First-principles data

Calculations on Ce$_2$Zn$_{17}$ (P6$_3$/mmc, hexagonal) with r2SCAN yield a formation energy of -0.28 eV atom⁻¹.